First-principles data

amorphous In-Ga-Zn oxide (In:Ga:Zn = 5:1:6), Zn atom (with a share of the trapped electrons; neighbours O at 1.94, 1.96 and 2.03 Å; nearest metal In at 2.64 Å; 2.23 Å from the defect) at an O vacancy (charge 0; the missing O was bonded to 2 In and 2 Zn; nearest metals In at 1.4 Å, Zn at 2.2 Å, Zn at 2.6 Å, Zn at 2.6 Å and In at 2.7 Å) by HSE06 on r2SCAN geometries (remark: such values missed their lab check; a learned potential made the glass) -> ⁶⁷Zn quadrupole coupling constant (C_Q) -17.6 MHz, asymmetry parameter η of the electric field gradient tensor 0.49
(-111) facet of monoclinic HfO2 hydroxylated to 2.3 terminal and 2.3 bridging OH sites per nm², band of the bend of OH bonded to two Hf (the higher in wavenumber of 2 such; 2 modes per cell) at the reacting site before the step OH* + EtSH → SEt* + H2O, 1.3 nm² surface cell by PBEsol (remark: not checked against measurements; rough, from few k-points) -> total in-plane IR intensity per cell (both components added) 210 km/mol
gaseous GeH2(PMe3), name: dihydrido(trimethylphosphine)germanium by ωB97X-D3(BJ) -> energy of zero-point vibrations 3.515 eV
gaseous IrF2(NH2), name: amidodifluoroiridium by PBE0-D3(BJ)//ωB97X-D3(BJ) (remark: not checked against measurements) -> ionization energy without geometry relaxation 9.05 eV, adiabatic IE 8.90 eV, vertical electron affinity (VEA) 0.90 eV, adiabatic electron affinity 1.91 eV, anion vertical electron detachment energy (VEDE) 2.52 eV
amorphous InGaZnO4 with 6.9 OH per nm², reaction O-SiH2(NEt2)* + H2O → O-SiH2(OH)* + HNEt2 (co-reactant's ligand exchange; following O-H* + SiH2(NEt2)2 → O-SiH2(NEt2)* + HNEt2; the grafted Si is bonded to one O of the surface), 1.16 nm² cell by ωB97M-V//r2SCAN+rVV10 (remark: r2SCAN+rVV10 missed its lab check on barriers; a lower path may exist; one patch of a glass that a learned potential made) -> activation barrier from the adsorbed state 0.83 eV, ΔETS with reactants at infinite separation as reference 0.05 eV, reverse activation barrier measured from the adsorbed final state 1.07 eV, Ea,overall incl. desorption (largest energy increase from any state to a later one) 0.83 eV
clean (110) facet of W, reaction HfCl4 → HfCl3* + Cl* at a full inhibitor layer of 1-hexyne (bound by BuCCH → C6H9* + ½ H2; 5.4 per nm²), less one molecule per cell,, surface cell area 1.48 nm² by r2SCAN+rVV10 (remark: not checked against measurements; other bonds change too) -> reaction energy with the products still adsorbed, referenced to the separated reactants -0.44 eV
gaseous ZnMe2(NMe3), name: dimethyl(trimethylamine)zinc by ωB97M-V//ωB97X-D3(BJ) -> ΔE_relax (cation, neutral geometry → cation geometry) -1.00 eV
Ti(NMe2)4 adsorbed on β-Si3N4(0001) with 6.0 OH and 6.0 NH per nm², adsorbed without dissociation, 0.67/nm² by ωB97M-V//r2SCAN+rVV10 (remark: not checked against measurements; the surface is metastable, as it has a lower form; at best metastable, as a reacted form is lower in r2SCAN+rVV10) -> adsorption energy E_ads (negative = exothermic) -0.95 eV
(111)Si/SiO2 structure (model no. 2), Si atom (bonded to 4 O at 1.61 to 1.63 Å; 1.4 Å into the amorphous SiO2 from the interface) in a stack by PBEsol ΔSCF on HSE06 geometries (remark: atoms' shifts narrowly missed their lab check; one small model of the interface; the frozen core made Si's shifts 12% too large in test molecules; includes this model's interface dipole) -> Si 2p XPS peak shift towards higher binding energy from the average position inside the elemental silicon 3.20 eV, initial-state ΔBE(Si 2p) vs. mean line in the Si interior 1.29 eV, final-state (relaxation) component of the Si 2p chemical shift referenced to the mean peak position inside the silicon 1.91 eV
α-cristobalite SiO2(101) with a single-silanol density of 4.9 nm⁻², gain peak (mostly the rock of CH3 bonded to N; the lower in wavenumber of 2 such) in the infrared difference spectrum (after less before, reacting groups only, field normal to the surface, 20 cm-1 line width) of the step O-H* + SiMe2(NMe2)2 → O-SiMe(NMe2)2* + CH4, 1.6 nm² surface cell by r2SCAN+rVV10 (remark: such values missed their lab check in r2SCAN+rVV10; the product may have lower forms) -> harm. freq. 1173 cm⁻¹
4H-SiC, phosphorus–vacancy complex (P_{C}–V_{Si}), Si on h and C on k, m = 0 μB at charge -1, m = 1 μB at charge -2, q = -2 in a metastable configuration by HISS (remark: the same atoms are lower as another defect) -> configuration coordinate displacement ΔQ for the -1/-2 transition 3.35 amu^½ Å, max. atomic displacement, -1/-2 0.46 Å
transition state of the gas-phase oxygen transfer WOCl4 + CO → WCl4 + CO2, reaction path with spin multiplicity 3 by ωB97X-D3(BJ) -> imaginary-mode wavenumber (magnitude) 151 cm⁻¹, net charge of the first reactant fragment from Hirshfeld population analysis -0.08 e, net spin population (α − β) on the first reactant moiety 1.83
TaN [#187], interstitial nickel (Ni_{i}) diffusion by r²SCAN -> QTAIM charge of Ni in the ground-state configuration -0.38 e, magnetic moment of Ni in the lowest-energy state 0.0 Bohr magnetons, ΔV_rel (ground state) 13.1 Å³, closest Ni-N contact in the lowest-energy structure 1.85 Å, closest Ni-Ta contact in the lowest-energy structure 2.34 Å
aqueous cleavage of the Ga-O bond of Ga(OH)2(H2O)-OSn(OH)3 (a cluster model of an oxide of In, Ga, Zn or Sn, such as IGZO or ITO) by H2O2 (keeping its O-O bond), 3 additional explicit water molecules, 1 M etchant, pathway in which the metal first binds the incoming group by r2SCAN-D4/SMD//B3LYP-D4 (remark: this method missed its lab check; includes the metal's uptake of water; the metal may hold too few waters; forms with a further bridge, which can be much lower, were left out) -> reactant-complex free energy at 25 °C, referenced to the free reactants -66.3 kJ mol⁻¹, G(TS1) − G(separated reactants) for Ga–O bond formation with H transfer at 25 °C -31.5 kJ mol⁻¹, free energy at 25 °C of the intermediate with the bond unbroken and a new non-aqua ligand on the metal centre, relative to the isolated reactants -73.9 kJ mol⁻¹, G_rel(TS2) at 25 °C (Ga–O bond rupture, isolated reactants = 0) -14.2 kJ mol⁻¹, product-complex free energy at 25 °C, referenced to the free reactants -40.6 kJ mol⁻¹
(2×1)-reconstructed Si(100) surface with each dimer capped by one NH2 and one H and all NH2 on the same side of the row, band of the bend of NH bonded to Hf and Si (the higher in wavenumber of 2 such; one mode per cell) at the reacting site after the step N-H* + HfCl4 → N-HfCl3* + HCl, 1.2 nm² surface cell by r2SCAN+rVV10 (remark: not checked against measurements; this method's intensities are noisy on Si and Ge, and weak ones by twofold or more; the product may have lower forms) -> infrared band strength per cell for out-of-plane polarisation 38 km/mol
TiN [Fm-3m], Ag migration by the vacancy mechanism, on N's site, paired with a vacancy of N, rich limits set by the pure elements or spontaneous vacancies, ignoring other compounds by RPBE on r2SCAN geometries (remark: the same calculation in r2SCAN missed its lab check; diffusion in real samples may be far faster) -> Q with thermal equilibrium vacancies (Ti-rich limit) 3.11 eV, Q with thermal equilibrium vacancies (N-rich limit) 4.88 eV
uncovered (0001) face of ruthenium, band of the antisymmetric Mo-F stretch of F bonded to Mo and Ru (one mode per cell) at the reacting site after the step MoF6 → MoF5* + F*, 1.0 nm² surface cell by rev-vdW-DF2 (remark: the product may have lower forms) -> average length of the bonds undergoing the stretching vibration 2.001 Å
V_O–S complex near the a-Al2O3/a-InGaZnO4 interface, z = 1.5 Å into amorphous InGaZnO4, with z = 0 at interface 1 by HSE06 (remark: one site in one model; one charge is only metastable; the glass itself may hold the carrier; this method missed its lab check) -> E(+2/+1) − EV, with EV of amorphous InGaZnO4 2.64 eV
gaseous CH2OMe, name: methoxymethyl radical by ωB97X-D3(BJ) -> energy of zero-point vibrations 1.803 eV, harmonic wavenumber of the lowest-frequency vibration 166 cm⁻¹, highest harmonic frequency ω_max 3283 cm⁻¹
Ca and Ti co-doped wurtzite Al0.67Sc0.33N (4.17% and 4.17% of cation sites, respectively), fully relaxed, single Al28Sc16Ti2Ca2N48 SQS by r2SCAN+rVV10 -> effective coordination of Ca atoms 4.0, d_mean(Ca), bond length 2.254 Å, effective coordination of N atoms 3.7, d_mean(N), bond length 1.958 Å
SiCl4* dissociation to SiCl3* + Cl* on Si-terminated RhSi(011), a MnP-type structure indexed with b < a < c by r2SCAN+rVV10//rev-vdW-DF2 (remark: not checked against measurements) -> reaction energy E_rxn, non-interacting separate adsorbates -1.42 eV
the reaction MoOCl* → MoCl* + O* on Si-terminated Mo5Si3(110) by RPBE//rev-vdW-DF2 (remark: this method puts whole depositions too far uphill) -> reaction energy E_rxn, non-interacting separate adsorbates -0.57 eV
the second intermediate in the aqueous cleavage of the Si-O bond of Si(OSiH3)2(OCH3)-OSiH3 (a cluster model of SiO2) by water (helped by H3PO4), 3 further explicit waters, etchant at 1 mol/L, associative path; at this point: adduct by ωB97M-V/SMD//B3LYP-D4 -> Si-O Wiberg bond order (bond to the leaving group) 0.73, IAO-derived charge of the silicon center 1.88 e, net atomic charge of the leaving O from IAO population analysis -1.00 e
amorphous oxide with a metal composition of In:Ga:Zn = 4:2:3, O atom (of a hydroxyl; neighbours Zn at 2.03 Å (which has 4 O), Zn at 2.05 Å (5 O), In at 2.26 Å (5 O); H at 0.979 Å; 0.98 Å from the defect) at interstitial H (charge +1; as a hydroxyl; nearest metals Zn at 2.3 Å, Zn at 2.4 Å, Zn at 2.4 Å, In at 2.5 Å and Ga at 3.0 Å), 1 eV smearing, energy calibration from the experimental ZnO peak position by LAK with a full core hole on r2SCAN geometries (remark: such values missed their lab check; a learned potential made the glass) -> O K-edge XANES onset energy at σ = 0.25 Mb 533.71 eV, centroid energy of the O K-edge absorption spectrum between 528 and 548 eV 539.14 eV, location of the 1st of 2 maxima in the O K-edge absorption cross-section 537.0 eV, E_peak (O K-edge XAS, 2nd of 2 peaks) 543.6 eV